Computed values

1. alpha-quartz SiO2 (space group P3221), P on O's site, net spin 1 μB at charge +2 and 2 μB at charge +1, in a metastable form at charge +2: r²SCAN (remark: it has rearranged away from the named sites; the spin is unsure; a lower electronic state was found; such values missed their lab check) reorganisation energy λ for q = +1, starting at the q = +2 equilibrium geometry 2.79 eV
2. monoclinic hafnium oxide, phosphorus substitutional on oxygen (P_O), O site type: 4 × Hf at mean 2.20 Å, spin polarization 0 μB at q = +5 and 1 μB at q = +4, metastable minimum used for q = +5: DD-r2SCAN (remark: it has rearranged away from the named sites; one charge is never the lowest (negative U); an unsure charge correction; such values missed their lab check) reorganisation energy λ for q = +5, starting at the q = +4 equilibrium geometry 2.15 eV, reorganisation energy λ for q = +4, starting at the q = +5 equilibrium geometry 2.51 eV
3. wurtzite GaN (space group P63mc), B on Ga's site, net spin 1 μB at charge +1 and 0 μB at charge 0: HSE (remark: from an extrapolated curve; such values missed their lab check) reorganisation energy λ for q = +1, starting at the q = 0 equilibrium geometry 1.35 eV, Huang–Rhys factor for lattice relaxation after the charge-state change 0 → +1, evaluated in charge state +1 35